Calculated properties

GGA-PBEsol run on MgCdS2O8 in Amm2 finished: density = 3.849 g/cm^3, mean nearest-neighbor separation = 1.588 angstrom, unit cell dimension a = 6.546 angstrom, cell parameter along the b axis = 6.545 angstrom, cell parameter along the c axis = 6.622 angstrom, average distance from the Mg site to its 8 nearest neighbors = 2.364 angstrom
GGA-PBE run on Pd₃Co₅Si₈ in Cm finished: density = 6.702 g/cm^3, mean nearest-neighbor separation = 2.300 angstrom, unit cell dimension a = 11.93 angstrom, cell parameter along the b axis = 6.555 angstrom, cell parameter along the c axis = 5.314 angstrom, cell angle beta (conventional cell) = 90.66 °